{"compound": "orthorhombic Ag2CdSiS2Se2", "space_group": "Fmm2, #42", "method": "PET-OMat-S (machine-learned potential)", "K0 [GPa]": 51}
{"compound": "orthorhombic CoNiB2", "space_group": "Amm2, #38", "system": "pressure: 8 GPa", "method": "DFT-HSE06", "volume per atom [Å³/atom]": 7.5}
{"compound": "rhombohedral PdCo3Si4", "space_group": "R3, #146", "method": "DFT-r2SCAN", "calculated density [g/cm³]": 7.212, "⟨dNN⟩ [angstrom]": 2.329, "a-axis lattice constant [angstrom]": 6.325, "cell length c [angstrom]": 7.886, "mean Pd-site bond distance (CN = 13) [angstrom]": 2.600}
{"compound": "CaMg3O4", "space_group": "Cmmm", "method": "PET-OMAD-S (machine-learned potential)", "volume per atom [Å³/atom]": 10.5}